DFT results

GdBiTe3 [R3m, #160] by HSE06+D3 -> fractional four-phonon scattering rate Γ4/Γ_tot of heat-carrying phonons at room temperature from the HSE06 Boltzmann transport equation (BTE) 6.9 %, MFP below which phonons contribute 50% of κ_lat at room temperature (HSE06, BTE) 36.8 nm
InAlSe2 [I4/mcm, #140], temperature: 300 by HSE06 hybrid DFT -> fractional four-phonon scattering rate Γ4/Γ_tot of heat-carrying phonons at room temperature from the HSE06 Boltzmann transport equation (BTE) 27.6 %, MFP below which phonons contribute 50% of κ_lat at room temperature (HSE06, BTE) 4.7 nm
Cu2BeGeTe4 [I-42m, #121], temperature: 300 by HSE06 hybrid DFT -> fractional four-phonon scattering rate Γ4/Γ_tot of heat-carrying phonons at room temperature from the HSE06 Boltzmann transport equation (BTE) 14.5 %, MFP below which phonons contribute 50% of κ_lat at room temperature (HSE06, BTE) 183.3 nm
AgCuHgGeTe4 [I-4, #82], temperature: 300 by HSE06 hybrid DFT -> fractional four-phonon scattering rate Γ4/Γ_tot of heat-carrying phonons at room temperature from the HSE06 Boltzmann transport equation (BTE) 19.3 %, MFP below which phonons contribute 50% of κ_lat at room temperature (HSE06, BTE) 90.3 nm
K2MnSe2 [Ibam, #72], temperature: 300 by HSE06 hybrid DFT -> fractional four-phonon scattering rate Γ4/Γ_tot of heat-carrying phonons at room temperature from the HSE06 Boltzmann transport equation (BTE) 14.6 %, MFP below which phonons contribute 50% of κ_lat at room temperature (HSE06, BTE) 12.1 nm
Gd2ICl5 [Amm2], temperature: 300 by HSE06+D3 -> fractional four-phonon scattering rate Γ4/Γ_tot of heat-carrying phonons at room temperature from the HSE06 Boltzmann transport equation (BTE) 6.9 %, MFP below which phonons contribute 50% of κ_lat at room temperature (HSE06, BTE) 18.8 nm
Sc6ReO12 [R-3, #148], temperature: 300 by HSE06 hybrid DFT -> fractional four-phonon scattering rate Γ4/Γ_tot of heat-carrying phonons at room temperature from the HSE06 Boltzmann transport equation (BTE) 5.8 %, MFP below which phonons contribute 50% of κ_lat at room temperature (HSE06, BTE) 30.7 nm
SrFeTeO6 [C2, #5], temperature: 300 by HSE06 hybrid DFT -> fractional four-phonon scattering rate Γ4/Γ_tot of heat-carrying phonons at room temperature from the HSE06 Boltzmann transport equation (BTE) 4.5 %, MFP below which phonons contribute 50% of κ_lat at room temperature (HSE06, BTE) 23.9 nm
MnV2O5 [Cmcm], temperature: 300 by HSE06 hybrid DFT -> fractional four-phonon scattering rate Γ4/Γ_tot of heat-carrying phonons at room temperature from the HSE06 Boltzmann transport equation (BTE) 19.1 %, MFP below which phonons contribute 50% of κ_lat at room temperature (HSE06, BTE) 23.2 nm
Li4V3OF11 [P1], temperature: 300 by HSE06 hybrid DFT -> fractional four-phonon scattering rate Γ4/Γ_tot of heat-carrying phonons at room temperature from the HSE06 Boltzmann transport equation (BTE) 14.7 %, MFP below which phonons contribute 50% of κ_lat at room temperature (HSE06, BTE) 9.3 nm
Na3Cu2FeO6 [C2/m], temperature: 300 by HSE06 hybrid DFT -> fractional four-phonon scattering rate Γ4/Γ_tot of heat-carrying phonons at room temperature from the HSE06 Boltzmann transport equation (BTE) 17.5 %, MFP below which phonons contribute 50% of κ_lat at room temperature (HSE06, BTE) 11.4 nm
Ca2Al4Si5O18 [Cccm, #66], temperature: 300 by HSE06 hybrid DFT -> fractional four-phonon scattering rate Γ4/Γ_tot of heat-carrying phonons at room temperature from the HSE06 Boltzmann transport equation (BTE) 10.1 %, MFP below which phonons contribute 50% of κ_lat at room temperature (HSE06, BTE) 81.5 nm
Cu2MoO5 [C2/m, #12], temperature: 300 by HSE06 hybrid DFT -> fractional four-phonon scattering rate Γ4/Γ_tot of heat-carrying phonons at room temperature from the HSE06 Boltzmann transport equation (BTE) 35.0 %, MFP below which phonons contribute 50% of κ_lat at room temperature (HSE06, BTE) 6.1 nm
tetragonal Sr2NiMoO6, temperature: 300 by HSE06 hybrid DFT -> fractional four-phonon scattering rate Γ4/Γ_tot of heat-carrying phonons at room temperature from the HSE06 Boltzmann transport equation (BTE) 19.4 %, MFP below which phonons contribute 50% of κ_lat at room temperature (HSE06, BTE) 2.3 nm
ZrTiInN [P6_3mc, #186], temperature: 300 by HSE06 hybrid DFT -> fractional four-phonon scattering rate Γ4/Γ_tot of heat-carrying phonons at room temperature from the HSE06 Boltzmann transport equation (BTE) 6.8 %, MFP below which phonons contribute 50% of κ_lat at room temperature (HSE06, BTE) 40.7 nm, increase in lattice thermal conductivity on isotopic purification at room temperature (HSE06) 7.03 %
HfVO4 [P2/c, #13], temperature: 300 by HSE06 hybrid DFT -> fractional four-phonon scattering rate Γ4/Γ_tot of heat-carrying phonons at room temperature from the HSE06 Boltzmann transport equation (BTE) 3.7 %, MFP below which phonons contribute 50% of κ_lat at room temperature (HSE06, BTE) 39.0 nm
SrCu3Sn4O12 [Im-3], temperature: 300 by HSE06 hybrid DFT -> fractional four-phonon scattering rate Γ4/Γ_tot of heat-carrying phonons at room temperature from the HSE06 Boltzmann transport equation (BTE) 5.3 %
YCr(BO3)2 [R-3], temperature: 300 by HSE06 hybrid DFT -> fractional four-phonon scattering rate Γ4/Γ_tot of heat-carrying phonons at room temperature from the HSE06 Boltzmann transport equation (BTE) 3.8 %, MFP below which phonons contribute 50% of κ_lat at room temperature (HSE06, BTE) 62.4 nm
CuHg2InSe4 [I-42m, #121], temperature: 300 by HSE06 hybrid DFT -> fractional four-phonon scattering rate Γ4/Γ_tot of heat-carrying phonons at room temperature from the HSE06 Boltzmann transport equation (BTE) 33.0 %, MFP below which phonons contribute 50% of κ_lat at room temperature (HSE06, BTE) 37.9 nm
Y2CrSbO7 [Imma], temperature: 300 by HSE06 hybrid DFT -> fractional four-phonon scattering rate Γ4/Γ_tot of heat-carrying phonons at room temperature from the HSE06 Boltzmann transport equation (BTE) 17.8 %, MFP below which phonons contribute 50% of κ_lat at room temperature (HSE06, BTE) 23.9 nm
Ni2Ge3O8 [C2/m, #12], temperature: 300 by HSE06 hybrid DFT -> fractional four-phonon scattering rate Γ4/Γ_tot of heat-carrying phonons at room temperature from the HSE06 Boltzmann transport equation (BTE) 3.3 %, MFP below which phonons contribute 50% of κ_lat at room temperature (HSE06, BTE) 98.3 nm
double perovskite La2NiTiO6, temperature: 300 by HSE06 hybrid DFT -> fractional four-phonon scattering rate Γ4/Γ_tot of heat-carrying phonons at room temperature from the HSE06 Boltzmann transport equation (BTE) 5.1 %, MFP below which phonons contribute 50% of κ_lat at room temperature (HSE06, BTE) 69.7 nm
defect chalcopyrite CoGa2S4, temperature: 300 by HSE06 hybrid DFT -> fractional four-phonon scattering rate Γ4/Γ_tot of heat-carrying phonons at room temperature from the HSE06 Boltzmann transport equation (BTE) 6.6 %, MFP below which phonons contribute 50% of κ_lat at room temperature (HSE06, BTE) 156.7 nm
Zn2NiSeO6 [R3, #146], temperature: 300, grain: 20 by HSE06 hybrid DFT -> fractional four-phonon scattering rate Γ4/Γ_tot of heat-carrying phonons at room temperature from the HSE06 Boltzmann transport equation (BTE) 12.3 %, MFP below which phonons contribute 50% of κ_lat at room temperature (HSE06, BTE) 31.3 nm